r²SCAN molecular dynamics predicts that a recoiling P atom in GaP (F-43m) (bonded to 4 Ga, 144-atom cell at 0 K, kicked along [-0.2 -1 -0.57], 29° from pointing at a bonded neighbour, on a line that passes 1.1 Å from the Ga atom 2.1 Å ahead) has a farthest excursion of the struck atom (after a recoil of 6.91 eV) of 1.09 Å, a farthest excursion of the struck atom (after a recoil of 9.95 eV) of 1.69 Å, a farthest excursion of the struck atom (after a recoil of 11.9 eV) of 2.15 Å, a farthest excursion of the struck atom (after a recoil of 14.3 eV) of 2.54 Å, a farthest excursion of the struck atom (after a recoil of 17.2 eV) of 3.38 Å and a farthest excursion of the struck atom (after a recoil of 24.8 eV) of 4.05 Å. r²SCAN+rVV10 gives initially bare NiSi(010), in the setting Pnma, whose b is the shortest axis, after adsorbing 3.5 S per nm² (1.13 nm² cell) (remark: a rebuilt layer, which a real surface needn't reach; the starting surface has a lower form) a mean Bader charge before the modification (surface Ni bonded to 1 S of the added atoms) of -0.41 e, a mean Bader charge after the modification (surface Ni bonded to 1 S of the added atoms) of -0.39 e, a mean length of the intact back bonds to Si before the modification (surface Ni bonded to 1 S of the added atoms) of 2.285 Å and a mean length of the intact back bonds to Si after the modification (surface Ni bonded to 1 S of the added atoms) of 2.253 Å. r²SCAN gives N on O's site next to a vacancy of Y in cubic Y2O3 (Ia-3) (charge +1, C1 symmetry, local vibrational mode: the 3rd highest of 3 found about its light atoms) (remark: the defect has a further local mode, which wasn't calculated; may lie within the host's longitudinal optical band) a share of the mode's kinetic energy (on an O 1.38 Å from the defect's N) of 0.43, a share of the mode's kinetic energy (on an O 1.36 Å from the defect's N) of 0.41 and a share of the mode's kinetic energy (on the defect's N) of 0.11. harmonic transition-state theory on r²SCAN+rVV10//rev-vdW-DF2 gives dissociation of adsorbed Si2H6 into adsorbed SiH3SiH2 and adsorbed H on Ni-terminated δ-Ni2Si(100), axes ordered b < a < c, at a PF3 precoverage of 2.9 nm⁻² (1.05 nm² cell) (remark: the same calculation in rev-vdW-DF2 missed its lab check on clean surfaces' barriers; the layer rearranges into a higher form than its reference, and a lower one may exist; it may split as it lands) a log10 of the forward rate constant in s⁻¹ (200 °C) of 13.0, a log10 of the forward rate constant in s⁻¹ (300 °C) of 13.1 and a log10 of the forward rate constant in s⁻¹ (400 °C) of 13.1. HISS + one-dimensional multiphonon theory with HSE06 coupling gives a complex of Al at the Zn position and the Ga vacancy (AlZn–VGa) in InGaZnO4 (P2/m, no. 10) (with its cations ordered, net spin 1 μB at charge -1 and 0 μB at charge -2) (remark: one charge is never the lowest (negative U); the same atoms are lower as another defect; such values missed their lab check badly, and real capture can be far faster) a direct multiphonon capture cross-section at 300 K (electron capture at charge -1) of 6.5e-18 cm². r²SCAN+rVV10 gives a top Pd atom (originally bonded to 4 Cl) carrying 1 NMe3 on α-PdCl2 (110) (1.55 nm² cell) (remark: a state may be metastable) a Bader charge of the Pd atom of 0.71 e, a total Bader charge of the ligands of 0.29 e, an outward displacement of the Pd atom of 1.14 Å, a length of the Pd atom's shortest bond to the surface of 2.34 Å and a number of the Pd atom's remaining bonds to the surface of 3. r²SCAN+rVV10 predicts that acetylacetone (enol) adsorbed on amorphous Si3N4 with 4.3 F and 4.3 NH per nm² (coverage 0.86 per nm², intact) (remark: one small patch, and a learned potential made the glass; the surface is metastable, as it has a lower form) has a net Bader charge on the adsorbate of 0.01 e and a vacuum level shift on adsorption of -0.75 eV. r²SCAN+rVV10 gives a slab of AlN(0001) passivated with NH2 on ¾ of its uppermost Al atoms and NH3 on the remaining ¼, at an added HCl coverage of 8.0 per nm² (1.00 nm² cell) (remark: the polar slab has an unscreened field) a mean Bader charge (added H bonded to 1 N) of 0.48 e and a mean H-N bond length (added H bonded to 1 N) of 1.037 Å. LDA + Landauer transport predicts that Ni substituting for Al at the Σ3 (111)[1-10] symmetric tilt grain boundary in CsCl-type RuAl (3.24 solute atoms per nm²) (remark: the same calculation in r2SCAN missed its lab check on pure metals' clean boundaries; may not be converged; its magnetic state is unsure) has a specific resistance added to the clean boundary's of 0.37 fΩ m², a specific resistance of 1.86 fΩ m², a mean electron reflection probability of 72.0 % and a Landauer conductance per area of 0.3877 ×10¹⁵ S/m². collision-limit rate theory on PBE0-D3(BJ)//ωB97X-D3(BJ) gives the gas-phase reaction HfI4 + HCOOH → Hf(HCOO)I3 + HI (remark: the same calculation in ωB97M-V missed its lab check on rates; no saddle was found, and the real rate may be far lower; a second search found a slower path, over a saddle) a log10 of an upper bound on the rate constant in cm³ molecule⁻¹ s⁻¹ (100 °C, high-pressure limit) of -9.8, a log10 of an upper bound on the rate constant in cm³ molecule⁻¹ s⁻¹ (200 °C, high-pressure limit) of -9.7, a log10 of an upper bound on the rate constant in cm³ molecule⁻¹ s⁻¹ (300 °C, high-pressure limit) of -9.7 and a log10 of an upper bound on the rate constant in cm³ molecule⁻¹ s⁻¹ (400 °C, high-pressure limit) of -9.7. optB88-vdW//rev-vdW-DF2 predicts that the carbon-depositing step CCF* → CF* + C* on the (100) face of iridium (remark: not checked against measurements) has a reaction energy (each species adsorbed separately) of -0.71 eV. r²SCAN ΔSCF on r²SCAN+rVV10 geometries gives a Cl atom (bonded to Mo; one of 2 alike) of intact adsorbed MoO2Cl2 on dimerized Ge(100) (2×1) fully covered by OH/H pairs, one per dimer, with the OH groups in line along one side of the row (coverage 0.78 per nm²) (remark: its lab check passed, but had no case like this; less sure, as electrons probably drifted into a level that the hole pulls down) a core-level Cl 2p3/2 binding energy (from the vacuum level of the adsorbate-free surface, calibrated to one measured line) of 203.57 eV.